According to r2SCAN meta-GGA, N diffusion along the coincidence interface of Ru(0001) with O-terminated α-quartz SiO2(0001) (near-coincidence 13:4 cell, rotated through 13.9°, SiO2 layer under -0.9% and -0.9% in-plane strain) (remark: this method missed its lab check; an idealized interface; some host atoms leave their sites in the lowest form) has a Q ∥ [2-1-10] (incl. any defect formation) of 2.09 eV, a Q ∥ [01-10] (incl. any defect formation) of 2.09 eV, an activation energy in the easiest direction minus the bulk value of 1.08 eV and an activation enthalpy of s·δ·Dgb relative to volume diffusion, lowest-energy direction of -0.85 eV.
According to B3LYP-D4/C-PCM, transition state 1 in the aqueous-phase Ge–Si scission of the SiGe model cluster Ge(SiH3)(OH)2-SiH3 by HF (6 further explicit waters, etchant at 1 mol/L, associative path; at this point: Ge-F forms) has a r(Ge–Si_leaving) of 2.393 Å, an abs(ν_imag) of 54 cm^-1, a d(Ge–F) of the forming bond of 2.643 Å and a ∠(incoming group···central atom–leaving group) of 76 deg.
According to r2SCAN+rVV10, Y-substituted m-phase HfO2 (P21/c) with an Y cation fraction of 6.25% and a compensating O-vacancy fraction of 1.56% (coherent with the (111) plane of the polar phase at +2% biaxial strain, in its own most stable orientation, one SQS supercell (Hf30Y2O63)) (remark: not checked against measurements) has an energy difference from the polar Pca2_1 film, E − E_film(Pca2_1) of -7.2 meV per formula unit.
At the r2SCAN + transition-state theory level, interstitial H in amorphous In-Ga-Mg oxide (In:Ga:Mg = 1:1:1) (154-atom sample no. 6) (remark: a learned potential made the glass; the activation energy is too high, to judge by measurements on In-Ga-Zn oxides) shows a log D (base 10, D in cm²/s) for the +1 charge state at 100 °C of -18.2, a log D (base 10, D in cm²/s) for the +1 charge state at 200 °C of -14.6, a log D (base 10, D in cm²/s) for the +1 charge state at 300 °C of -12.3 and a log D (base 10, D in cm²/s) for the +1 charge state at 400 °C of -10.6.
At the r2SCAN meta-GGA level, an O atom (bonded to 1 In, 1 Ga and 1 Zn; 2.43 Å from the defect) at an O vacancy (charge +2; the missing O was bonded to 1 In, 1 Ga and 1 Zn; nearest metals Zn at 1.7 Å, Ga at 1.9 Å, In at 2.3 Å, Ga at 3.5 Å and Ga at 3.8 Å) in a-In–Ga–Zn–O with cation ratio In:Ga:Zn = 2:3:1 (remark: such values missed their lab check; a learned potential made the glass) shows a ¹⁷O quadrupole coupling constant (C_Q) of 4.20 MHz and an EFG tensor asymmetry of 0.51.
At the r2SCAN meta-GGA level, a Zn atom (neighbours O at 1.89, 1.91, 1.91 and 2.47 Å; nearest metal Ga at 2.92 Å; 4.52 Å from the defect) at an O vacancy holding one H (charge 0; as H on metal; the missing O was bonded to 3 In and 1 Zn; nearest metals Zn at 1.8 Å, In at 2.2 Å, In at 2.4 Å, In at 2.6 Å and Zn at 3.0 Å) in amorphous InGaZnO4 (remark: not checked against measurements; a learned potential made the glass; it may ionize in a larger cell; the isotropic part lacks core polarization; this form is never the stable one in HSE06) shows an isotropic HFCC of ⁶⁷Zn of 14.9 MHz, a smallest-magnitude principal value of the ⁶⁷Zn hyperfine tensor of 11.3 MHz, a ⁶⁷Zn hyperfine coupling Ayy (intermediate-magnitude principal value) of 12.4 MHz and a largest-magnitude principal value of the ⁶⁷Zn hyperfine tensor of 21.0 MHz.
At the r2SCAN on HSE06 geometries level, the B_C–F_i center in 4H-silicon carbide (4H polytype, charge -1, spin 1/2, on the quasi-cubic site of C, about Cs symmetry, nucleus: B with 4 Si at 1.91 to 2.03 Å and 1 F at 2.14 Å, part of the defect and with the most spin) (remark: this charge is never the stable one; in a test radical the isotropic part was over 25% off the all-electron value) shows an isotropic ¹¹B hyperfine coupling constant of 60.6 MHz and an axial part b of the boron-11 hyperfine tensor (where A∥ = a + 2b) of 30.7 MHz.
At the G0W0@ωB97X-D3(BJ)//ωB97X-D3(BJ) level, gaseous C2F5I (name: pentafluoroiodoethane) (remark: not checked against measurements) shows an ionization energy of occupied level 16, counted from the highest, degenerate levels grouped of 40.4 eV.
At the r2SCAN+rVV10 level, the etch step (*N)TiF3 + HCl(g) → *NH + TiClF3(g) (HCl breaking the last Ti-N back bond; once the site has reacted with 2 HF; Ti in place of the reacting Si atom; the site also has a dative bond to *NH; the site also has a dative bond to *NH2) on β-Si3N4(0001) with 6.0 × 10¹⁴ NH2/cm² and 6.0 × 10¹⁴ NH/cm² (periodic slab with a lateral area of 1.50 nm²) (remark: a proton is already shared or passed in the adsorbed state; the reference surface relaxed to a lower form) shows a ZPE correction to Ea (adsorbed state → TS) of -0.17 eV and a zero-point contribution to the adsorption energy of the reactant of 0.18 eV.
According to r2SCAN on HSE06 geometries, the La_Zr–Si_Zr center in monoclinic zirconium dioxide (charge 0, spin 1/2, about C1 symmetry, nucleus: Zr with 7 O at 2.03 to 2.24 Å, 2.22 Å from the atom with the most spin) (remark: a lower, rearranged state exists) has a ⁹¹Zr nuclear quadrupole coupling constant (NQCC) of 30.0 MHz and an atomic spin population (Voronoi partitioning) of -0.009 electrons.
According to HSE06 hybrid DFT, the Pd_Al defect in AlGa7As8 (F-43m) (atomically ordered alloy, each species in equilibrium with its pure elemental phase) (remark: a lower state may be missing; a hybrid suits this metal reservoir poorly; not checked against measurements) has a formation energy at the VBM for charge state -2 of 4.14 eV.
At the r2SCAN+rVV10 level, a loss peak (mostly the bend of OH bonded to Hf and Si) in the infrared difference spectrum (after less before, reacting groups only, field normal to the surface, 20 cm-1 line width) of the step O-HfI3* + H → O-HfI2* + HI (earlier: HfI4 binds at O-H and loses I as HI) on α-cristobalite SiO2(101) with a single-silanol density of 4.9 nm⁻² (lateral cell size 1.6 nm²) (remark: not checked against measurements; the product may have lower forms) shows a loss of infrared intensity per cell, expressed as that of a single line of equal height of 120 km/mol.